Task: estimate the HSE06 hybrid DFT result for 4H-Ge [P63/mmc] (+3.6% shear strain between [1-100] and [11-20]) (remark: doubtful: the step to a band edge, which was taken from another method's bands, may not hold here).
Answer: calculated band gap E$_g$ 0.00 eV

Q: What does LAK give for orthorhombic KScTi$_2$O$_6$ [Pmm2]?
A: The calculated band gap E$_g$ is 3.45 eV.

Task: estimate the DFT (PBE) result for Ga3SbS4 [I4/mmm] (-4.5% biaxial strain in the (001) plane).
Answer: calculated band gap E$_g$ 0.00 eV

Task: estimate the RPBE result for orthorhombic TaWMo$_2$P$_4$ [Pmm2] (under biaxial strain of +1.6% in the (001) plane).
Answer: calculated band gap E$_g$ 0.00 eV